| Compound | Space group | Functional | Result |
|---|---|---|---|
| MgP2 | Pna21 | DFT-r2SCAN | density 2.078 g/cm3; average nearest-neighbor distance 2.291 Å; lattice parameter a 9.832 Å; b-axis lattice constant 5.362 Å; lattice parameter c 5.230 Å; mean Mg-site bond distance (CN = 4) 2.567 Å |
| CsYSTe | R3m | DFT-PBEsol | elastic stiffness c13 22.60 GPa; elastic stiffness c33 72.92 GPa; elastic stiffness c44 23.22 GPa; ν (Hill average) 0.252; longitudinal sound velocity v_l (polycrystalline) 3.685 km s⁻¹; speed of sound (shear waves, polycrystal) 2.122 km s⁻¹ |